Calculated properties

compound	symmetry	case	method	result
BaMgCu2P2	P-3m1	-	HSE06	minimum optical phonon frequency ω_min at the Γ point (imaginary modes negative) 74.08 cm-1
BaSrCdBr6 (barium strontium cadmium bromide)	Imm2, #44	-	r²SCAN	minimum optical phonon frequency ω_min at the Γ point (imaginary modes negative) -58.87 cm-1; average ε∞ 3.534; direction-averaged n(0) 1.880
AuSnAs (gold tin arsenide)	P3m1, #156	-	PBEsol	minimum optical phonon frequency ω_min at the Γ point (imaginary modes negative) 96.77 cm-1
LaFeGe3	I4mm	-	PBEsol	minimum optical phonon frequency ω_min at the Γ point (imaginary modes negative) 106.3 cm-1
AlB4N5	I-4m2, #119	-	PET-MAD-S 1.6 (machine-learned potential)	minimum optical phonon frequency ω_min at the Γ point (imaginary modes negative) 262.8 cm-1; directionally averaged lattice thermal conductivity κL at 300 K 272.7 W/m-K; phonon thermal conductivity perpendicular to the c-axis at 300 K 337.2 W/m-K; isotropic average of the lattice thermal conductivity tensor at 300 K in the absence of isotopic disorder 322.5 W/m-K
YCuS2 (yttrium copper sulfide)	P3m1, #156	-	LDA	minimum optical phonon frequency ω_min at the Γ point (imaginary modes negative) 101.2 cm-1; average ε∞ 9.379; direction-averaged n(0) 3.063
BaSrAg2P2 (barium strontium silver phosphide)	P-3m1, #164	(0001) in-plane biaxial strain of -3.6%	N12	minimum optical phonon frequency ω_min at the Γ point (imaginary modes negative) 83.65 cm-1
Ni3InAl2 intermetallic	P4/mmm, #123	-	PBEsol	minimum optical phonon frequency ω_min at the Γ point (imaginary modes negative) 105.5 cm-1; phonon-induced electrical resistivity parallel to the basal plane at 300 K 6.141 μΩ·cm; phonon resistivity ρph parallel to c at T = 300 K 7.913 μΩ·cm; EPC constant λ 0.247; electron mean free path at 300 K 17.51 nm